Within WC, ordered Hf0.25Zr0.5Ti0.25Se2 [P-42m, no. 111] is found to have a computed Eg of 0.2 eV.
Within PBEsol, InGa3N2As2 [Pm] (+1% uniaxial strain along [010]) is found to have a computed Eg of 0.0 eV.